First-principles data

formula; symmetry; system; functional; remark; result
Si; Fd-3m; ordered alloy with bismuth at a site fraction x = 1/16 on the silicon sublattice, F-43m Si15Bi cell, zero net charge, [111] tensile loading, transverse and shear stresses relaxed; DFT-r2SCAN; -; "volume change at 15% tensile strain 10.5 %; volume change at 16% tensile strain 11.4 %; volume change at 17.5% tensile strain 12.7 %; volume change at 20% tensile strain 15.2 %"
Al2O3; R-3c; corundum-type structure, in compression along [10-10], other stresses relaxed; DFT-r2SCAN; -; "dilatation ΔV/V0 at an applied compressive strain of 0.8% -0.4 %; dilatation ΔV/V0 at an applied compressive strain of 2% -1.1 %; dilatation ΔV/V0 at an applied compressive strain of 4% -2.1 %; dilatation ΔV/V0 at an applied compressive strain of 6% -3.3 %; dilatation ΔV/V0 at an applied compressive strain of 8% -4.3 %; dilatation ΔV/V0 at an applied compressive strain of 10% -5.5 %"
TiSi2; Fddd; C54 structure, axes b < a < c, in compression along [001], other stresses relaxed; DFT-r2SCAN; -; "dilatation ΔV/V0 at an applied compressive strain of 12% -6.1 %; dilatation ΔV/V0 at an applied compressive strain of 14% -6.3 %"
Al1 Ru1; Pm-3m; uniaxial tension along [111] superimposed on a constant hydrostatic tensile stress of 2 GPa, other stress components relaxed, stress and strain relative to the hydrostatic state; DFT-r2SCAN; "run without spin, though a magnetic state lies lower at the highest stress; past the first instability in r2SCAN"; "volume change at 15% tensile strain 6.9 %; volume change at 17.5% tensile strain 7.8 %; volume change at 20% tensile strain 8.7 %; volume change at 22.5% tensile strain 9.5 %"
Ga1 N1; P63mc; wurtzite, uniaxial compression along [2-1-10], all other stress components relaxed; DFT-r2SCAN; -; "dilatation ΔV/V0 at an applied compressive strain of 12% -7.2 %; dilatation ΔV/V0 at an applied compressive strain of 14% -8.7 %"
C1 Si1; P63mc; 4H, loaded perpendicular to the (10-10) planes, transverse cell dimensions clamped; DFT-r2SCAN; -; "volume change at 16.8% tensile strain 16.8 %; volume change at 18% tensile strain 18.0 %; volume change at 19.5% tensile strain 19.5 %; volume change at 21% tensile strain 21.0 %"
C; Fd-3m; in compression along [100], other stresses relaxed; DFT-r2SCAN; -; "dilatation ΔV/V0 at an applied compressive strain of 24% -12.5 %; dilatation ΔV/V0 at an applied compressive strain of 26% -12.7 %; dilatation ΔV/V0 at an applied compressive strain of 28% -12.9 %; dilatation ΔV/V0 at an applied compressive strain of 30% -12.9 %"
N1 Ta1; P-6m2; WC-type, (11-22)[-1-123] shear, other stress components relaxed; DFT-r2SCAN; -; "volumetric strain at a shear strain of 1.4% -0.1 %; volumetric strain at a shear strain of 3.5% -0.1 %; volumetric strain at a shear strain of 7% -0.1 %; volumetric strain at a shear strain of 10.5% 0.0 %; volumetric strain at a shear strain of 14% 0.3 %; volumetric strain at a shear strain of 17.5% 0.7 %"